Computed values

Ti2Nb (P6/mmm)
functional: DFT (r2SCAN)
modulus of rigidity (G): 35 GPa
Young's modulus: 97 GPa

B3 F13 O2 (No. 5)
functional: BSE on r2SCAN
linear dichroism at the O 1s absorption edge: 23.09 Mb
BSE core-exciton binding energy of the first O K-edge peak: 8.8 eV

Cu1 Ir1 Li4 (No. 191)
functional: DFT (r2SCAN)
formation energy from the elements: -0.07 eV atom⁻¹

GaAlS3 (Cc), temperature: 300
functional: DFT (r2SCAN)
LTC in the direction of easiest heat flow at 300 K from the phonon Boltzmann equation at the r2SCAN level: 12.57 W/m-K
average lattice thermal conductivity κ_L at 300 K without isotope scattering (Boltzmann transport equation, r2SCAN): 9.30 W/m-K
τ_4ph⁻¹/τ_tot⁻¹ for heat-carrying modes (r2SCAN-BTE, T = 300 K): 9.5 %
κ-weighted median phonon MFP (r2SCAN, BTE, 300 K): 120.2 nm
lattice contribution to the thermal conductivity along a at 300 K (Boltzmann transport, r2SCAN functional): 8.93 W/m-K
b-axis κ_l at T = 300 K obtained by solving the BTE with the r²SCAN functional: 7.80 W/m-K

Bi1 Ir3 S6(0001) surface (No. 163)
functional: DFT (r2SCAN)
remark: may be polar
surface formation energy: 0.65 J m-2

O3 Sr1 (No. 41)
functional: DFT (r2SCAN)
mass density: 3.95 g cm⁻³
signed distance to the hull of all other phases (positive above): 71 meV atom⁻¹
cohesive energy of the solid: 4.09 eV atom⁻¹

Mg1 O12 W6 (No. 148), temperature: 300
functional: DFT (r2SCAN)
LTC in the direction of easiest heat flow at 300 K from the phonon Boltzmann equation at the r2SCAN level: 14.11 W/m-K
average lattice thermal conductivity κ_L at 300 K without isotope scattering (Boltzmann transport equation, r2SCAN): 13.79 W/m-K
τ_4ph⁻¹/τ_tot⁻¹ for heat-carrying modes (r2SCAN-BTE, T = 300 K): 2.1 %
κ-weighted median phonon MFP (r2SCAN, BTE, 300 K): 163.2 nm
lattice contribution to the thermal conductivity along a at 300 K (Boltzmann transport, r2SCAN functional): 14.11 W/m-K
b-axis κ_l at T = 300 K obtained by solving the BTE with the r²SCAN functional: 14.11 W/m-K

O6 Sr1 W2 (No. 12)
functional: Boltzmann equation in r2SCAN+U
remark: without scattering by spins
ratio of maximum to minimum directional lattice thermal conductivity at 300 K from the Boltzmann transport equation with r2SCAN+U: 1.93
lattice thermal conductivity along the least conductive direction at 300 K (BTE, r2SCAN+U): 3.01 W/m-K
r2SCAN+U direction-averaged lattice thermal conductivity κ_L at 300 K: 4.70 W/m-K